We ran r²SCAN on Pt2Si [P-62m] and found that its mean imaginary part of the interband dielectric function from 800 to 2500 nm is 14.
When intermetallic ZrRuPtIn [I-4m2] is calculated with r²SCAN, the mean imaginary part of the interband dielectric function from 800 to 2500 nm is 14.
When Y3NiGa2Al3 [P-62m] is calculated with r²SCAN, the mean imaginary part of the interband dielectric function from 800 to 2500 nm is 28.
We ran r²SCAN on La2Rh5Cu2Sb (lanthanum rhodium copper antimonide) [P4/mbm] and found that its mean imaginary part of the interband dielectric function from 800 to 2500 nm is 32.
When CaMnCoP2 (calcium manganese cobalt phosphide) [I-4m2] is calculated with r²SCAN, the mean imaginary part of the interband dielectric function from 800 to 2500 nm is 22.
We ran r²SCAN on TbZnSn2 [P4/nmm] and found that its mean imaginary part of the interband dielectric function from 800 to 2500 nm is 28.
We ran r2SCAN+rVV10 on Y3BiP2 (yttrium bismuth phosphide) [P-3m1] and found that its mean imaginary part of the interband dielectric function from 800 to 2500 nm is 8.2.
When Ag7Zn3 [C2/m] is calculated with r²SCAN, the mean imaginary part of the interband dielectric function from 800 to 2500 nm is 19.
When intermetallic ScPtGa4 [Cmcm] is calculated with r²SCAN, the mean imaginary part of the interband dielectric function from 800 to 2500 nm is 41.
When intermetallic Sc3ZrCo2 [Pmc2_1] is calculated with r²SCAN, the mean imaginary part of the interband dielectric function from 800 to 2500 nm is 34.
When Pd8SnGe2 (palladium tin germanide) [C2/m] is calculated with r²SCAN, the mean imaginary part of the interband dielectric function from 800 to 2500 nm is 32.
When intermetallic V2Cr2Al [R-3m] is calculated with r²SCAN, the mean imaginary part of the interband dielectric function from 800 to 2500 nm is 28.